Calculated properties

Calculations on FeOsSnZr (P4̄3m, cubic) with HISS yield a computed VBM–CBM gap of 1.7 eV. With HSE06, we obtain for the (311) surface of Ag (Fm-3m) (4.9 Å film) a computed VBM–CBM gap of 0.0 eV. In experiments on bulk Ag (Fm-3m), the band gap is 0 eV (a metal, no gap). With HISS, we obtain for the (100) surface of K2NaCdF6 (I4/m) (9.0 Å film) a computed VBM–CBM gap of 0.0 eV. Calculations on a (112̄0) slab of FeNi₂Pt₂ (R3m, rhombohedral) (t_film = 5.3 Å) with PBEsol+DMFT yield a computed VBM–CBM gap of 0.0 eV.